Computed values

Calculations on Co on C's site in C in Fd-3m (charge 0, spin 1/2, about C2v symmetry, nucleus: C with 4 C at 1.53 to 1.55 Å, 3.84 Å from the atom with the most spin, mean of 4 alike) with hybrid DFT (HSE06) yield a smallest-magnitude principal value of the ¹³C hyperfine tensor of 6.51 MHz, an intermediate-magnitude principal value of the ¹³C hyperfine tensor of 6.73 MHz, a principal ¹³C hyperfine coupling constant of largest magnitude of 9.86 MHz and a core spin-polarisation contribution to the ¹³C Fermi contact term of -0.87 MHz.
Calculations on B on C's site next to B on C's site in 3C-SiC in F-43m (3C polytype, charge -1, spin 1/2, about C2v symmetry, nucleus: C with 4 Si at 1.88 to 1.89 Å, 6.19 Å from the atom with the most spin, mean of 2 alike) with hybrid DFT (HSE06) yield a smallest-magnitude principal value of the ¹³C hyperfine tensor of 0.81 MHz, an intermediate-magnitude principal value of the ¹³C hyperfine tensor of 0.87 MHz, a principal ¹³C hyperfine coupling constant of largest magnitude of 4.55 MHz and a core spin-polarisation contribution to the ¹³C Fermi contact term of -1.34 MHz.